Ti₂I₃Br₃ (No. 6) by r2SCAN+U+rVV10 => formation energy from the elements -1.16 eV per atom
LaAu₄Zn₆ (No. 187) by r²SCAN => formation energy from the elements -0.43 eV per atom
Cu3Mn4O12 (Immm) by r2SCAN+U => formation energy from the elements -1.34 eV per atom
L12 TmIn₃ by r²SCAN => formation energy from the elements -0.48 eV per atom
FrCuGaF₆ (No. 74) by r²SCAN => formation energy from the elements -2.63 eV per atom
Ac(OH)Br₂ (No. 11) by r2SCAN+rVV10 => formation energy from the elements -2.29 eV per atom
NiRuPt₆ (No. 12) by r²SCAN => formation energy from the elements -0.03 eV per atom
silver orthothioantimonite (Ag₃SbS₃) (No. 14) by r²SCAN => formation energy from the elements -0.22 eV per atom; vs measured: Ag3SbS3 (R3c): formation enthalpy -141 kJ/mol (298 K, EMF)
ScMn₄Al₈ (No. 139) by r²SCAN => formation energy from the elements -0.34 eV per atom
CoNi₃Pd₄ (No. 12) by r²SCAN => formation energy from the elements 0.03 eV per atom
BaTaAsO₆ (No. 149) by r²SCAN => formation energy from the elements -2.54 eV per atom
Ca₃Pt₂Bi₃ (No. 63) by r2SCAN+rVV10 => formation energy from the elements -0.84 eV per atom